DFT results

crystal & space group & case & functional & remark & result \\
\hline
SnGa2Rh2 & P-3m1 & - & HSE06 & - & N(E) within ~0.2 eV of E_F 0.346 states/eV per atom; Hill shear modulus 47.73 GPa; Hill-averaged Young's modulus 129.5 GPa; elastic stiffness c11 225.7 GPa; elastic stiffness c12 98.73 GPa; elastic stiffness c13 111.8 GPa \\
rutile MoO2 & P4_2/mnm & biaxially strained by -1.5% in the (110) plane & PBEsol & - & N(E) within ~0.2 eV of E_F 0.820 states/eV per atom; spin polarization near the Fermi level 17.91 %; maximum site-projected spin moment 0.870 Bohr magnetons \\
ScLaLi6 & P4/mmm & - & r2SCAN & - & N(E) within ~0.2 eV of E_F 0.938 states/eV per atom \\
V2CAs2 & R-3m & biaxially strained by +1.5% in the (0001) plane & N12 & doubtful: the average over energy may be far from the value at the Fermi level itself, and can even change the other way & N(E) within ~0.2 eV of E_F 0.645 states/eV per atom \\
GaAlNi3W & P4mm & - & MS-PBEl & - & N(E) within ~0.2 eV of E_F 0.614 states/eV per atom \\
NiFe3O6 & Cmmm & -4.5% uniaxial strain along [001], other dimensions held & PBEsol & - & N(E) within ~0.2 eV of E_F 0.690 states/eV per atom; spin polarization near the Fermi level -26.80 %; maximum site-projected spin moment 1.668 Bohr magnetons \\
Sn4Ni2Ag & R-3m & - & PBEsol & doubtful & N(E) within ~0.2 eV of E_F 0.346 states/eV per atom \\
Sn6Si3C & I-4m2 & under 1 GPa & PBEsol & doubtful & N(E) within ~0.2 eV of E_F 0.185 states/eV per atom \\
GaNi3 & I4/mmm & +1.5% strain along the [110] axis, no transverse cell relaxation & r²SCAN+rVV10+SOC & doubtful: the average over energy may be far from the value at the Fermi level itself, and can even change the other way & N(E) within ~0.2 eV of E_F 1.317 states/eV per atom \\
CS2 & P6_3/mmc & under 1.5 GPa & r²SCAN+D3(BJ) & - & N(E) within ~0.2 eV of E_F 0.558 states/eV per atom; relative enthalpy ΔH vs. the P42/mnm polymorph 1431 meV per atom \\
Sr2PtZn3Ga4 & P-4m2 & - & WC & - & N(E) within ~0.2 eV of E_F 0.443 states/eV per atom \\
SnIn3Ag2 & C2/m & - & r2SCAN & - & N(E) within ~0.2 eV of E_F 0.393 states/eV per atom \\
AgPd3Sc2 & P4mm & under biaxial strain of +2% in the (001) plane, other dimensions fixed & r²SCAN+rVV10 & - & N(E) within ~0.2 eV of E_F 0.564 states/eV per atom \\
V5Hf & Cmmm & - & r2SCAN & - & N(E) within ~0.2 eV of E_F 1.594 states/eV per atom \\
CoNi4 & I4/m & - & LDA & - & N(E) within ~0.2 eV of E_F 1.268 states/eV per atom; spin polarization near the Fermi level -73.08 %; maximum site-projected spin moment 1.660 Bohr magnetons \\
Nb2Ta6Zr & P-3m1 & - & WC & - & N(E) within ~0.2 eV of E_F 1.411 states/eV per atom \\
Pd2MgCaSi2 & P-3m1 & uniaxial strain ε = -0.5% along [11-20] & PBEsol & - & N(E) within ~0.2 eV of E_F 0.421 states/eV per atom; strain-induced change in total energy 0.176 meV per atom; uniaxial tensile stress (negative in compression) -0.763 GPa \\
SrYMg4Pt2 & Amm2 & +2% uniaxial strain along [100] & HSE06 & - & N(E) within ~0.2 eV of E_F 0.440 states/eV per atom \\
PbSnZnSe3 & I4mm & - & MS-PBEl & - & N(E) within ~0.2 eV of E_F 0.088 states/eV per atom \\
Zr3Se & Cmcm & uniaxial strain ε = +4.5% along [010] & HSE06 & - & N(E) within ~0.2 eV of E_F 0.512 states/eV per atom; strain-induced change in total energy 20.84 meV per atom; uniaxial tensile stress (negative in compression) 6.680 GPa \\
W2TiS2Se4 & P3m1 & - & GFN1-xTB (tight binding) & doubtful: it relaxed to a cell whose proportions differ from the given one's by over 8% & N(E) within ~0.2 eV of E_F 0.560 states/eV per atom \\
PtNbS2Se2 & Pm & under 1 GPa & OFR2 & - & N(E) within ~0.2 eV of E_F 0.512 states/eV per atom \\
Mn3NbTi2 & P4/mmm & -2.25% strain along the [001] axis, no transverse cell relaxation & LDA & - & N(E) within ~0.2 eV of E_F 0.818 states/eV per atom; strain-induced change in total energy 9.092 meV per atom; uniaxial tensile stress (negative in compression) -9.877 GPa \\
Cu4Pd5 & I4/mmm & under biaxial strain of +2% in the (100) plane, other dimensions fixed & LDA & - & N(E) within ~0.2 eV of E_F 0.805 states/eV per atom \\
LaCoGe & P4/nmm & -1.5% biaxial strain in the (001) plane & PBEsol+SOC & - & N(E) within ~0.2 eV of E_F 0.568 states/eV per atom; maximum site-projected spin moment 0.380 Bohr magnetons; max. abs. orbital moment on a single atom 0.016 Bohr magnetons \\
Os2PuGe2 & I4/mmm & - & PBEsol & - & N(E) within ~0.2 eV of E_F 1.982 states/eV per atom; spin polarization near the Fermi level 72.11 %; maximum site-projected spin moment 4.927 Bohr magnetons \\
LaZrPt2Ge2 & P-3m1 & on the lattice of LaZrNi2Ge2 & vdW-DF2 & - & N(E) within ~0.2 eV of E_F 0.563 states/eV per atom \\
Al5AgNi2Co2 & P2/m & - & r2SCAN & - & N(E) within ~0.2 eV of E_F 0.471 states/eV per atom \\
AgPt4Sr2Sb3 & P-4m2 & uniaxial strain ε = -3% along [001] & SCAN & doubtful & N(E) within ~0.2 eV of E_F 0.344 states/eV per atom \\
NiPtAl2 & P4/mmm & - & vdW-DF & - & N(E) within ~0.2 eV of E_F 0.429 states/eV per atom; average electron speed at the Fermi level 6.618 10⁵ m/s \\
Zn3AgPt4 & I4/mmm & constrained to the Pt4CuZn3 lattice & PBEsol & - & N(E) within ~0.2 eV of E_F 0.252 states/eV per atom \\
TiNb4 & C2/m & -1.6% uniaxial strain along [100] & r2SCAN & - & N(E) within ~0.2 eV of E_F 1.410 states/eV per atom; strain-induced change in total energy 2.012 meV per atom; uniaxial tensile stress (negative in compression) -1.941 GPa \\